Computed values

crystal & symmetry & system & theory & surface energy [J/m2] \\
\hline
(001)-oriented tetragonal tungsten(VI) oxide surface & P-421m & terminated by half a plane of O, with W beneath & r²SCAN & 0.47 \\